Simulation summary

When a hydrogen interstitial (H_i) in β-V2O5 is calculated with the study of a defect (r²SCAN+rVV10, against HSE06's band edges), the formation energy of interstitial H⁺ with the Fermi level at the valence band maximum (H2 gas reference) is -2.43 eV.